Simulation summary

crystal	symmetry	case	theory	remark	surface energy per unit area [J/m^2]
cubic SrCaSn (110)	No. 216	thickness t = 16.3 Å	r2SCAN	-	0.62
cubic RhIn2 (111)	No. 225	thickness t = 10.9 Å	PBEsol	-	0.95
trigonal Ru2Co (0001)	No. 164	thickness t = 18.9 Å	optB88-vdW	doubtful: it includes the strain energy of another functional's geometry	2.63
monoclinic Mg2BN2Br (010)	No. 15	thickness t = 9.9 Å	HSE12s	doubtful: it includes the strain energy of another functional's geometry	0.81